Calculated properties

Formula & Space group & Method & Result \\
\hline
Ba$_2$NCl & R-3m, No. 166 & r²SCAN+rVV10 & electron band mass 0.57 m_e \\
FrLuHgS$_3$ & Cmcm, No. 63 & r²SCAN+rVV10 & d$_{NN}$(Hg–S) 2.45 Å; d$_{NN}$(Lu–S) 2.73 Å; d$_{NN}$(Fr–S) 3.55 Å \\